Calculated properties

compound  symmetry  system  theory  remark  net spin moment of the cell [μB]  largest spin moment on one atom [μB]
ordered Sb$_2$S$_{1.5}$Te$_{1.5}$  -  $\mathrm{Sn_{Sb}}$ defect (next to 1 S) in a sheet, 1/8 substitution  PBE  doubtful  0.324  0.044
WMo3S6Se2  P3m1  Sb substituting for Se (next to 3 W), 1 in 6  PBE  doubtful: the moment doesn't fit the electron count, so bands are partly filled on this k-mesh  0.851  0.265
ordered W$_{0.5}$Mo$_{0.5}$S$_{1.25}$Se$_{0.75}$  -  $\mathrm{I_{Se}}$ defect (site 2 of 3) in a sheet, dopant: I, 11.1%  LAK  -  1  0.776
alpha-Si3N4  P31c  Ge substituting for N (site 2 of 4), 1 in 16  PBE+D3(BJ)  doubtful  0.499  0.156